First-principles data

With rev-vdW-DF2, we obtain for the transition state for diffusion of H into the Si-terminated hexagonal MoSi2(10-11) surface (between the most favorable on-surface site and the most favorable site in the first 2.15 Å below the surface, 1.4 H atoms/nm²) a signed vertical distance of H above the clean slab's top atoms of -0.74 Å, a r(H–nearest Mo) of 1.88 Å, a r(H–nearest Si) of 1.99 Å and a q_Bader(H) of -0.31 e.